DFT results

When non-crystalline In₀.₃₉Sn₀.₂₆Zn₀.₂₆Al₀.₀₉O₁.₅ is calculated with r²SCAN with HSE06's shift (remark: a learned potential made the glass), the refractive index at 633 nm is 2.061.

We ran r²SCAN with HSE06's shift on amorphous Ga95Ge5 oxide (remark: a learned potential made the glass) and found that its refractive index at 633 nm is 1.886.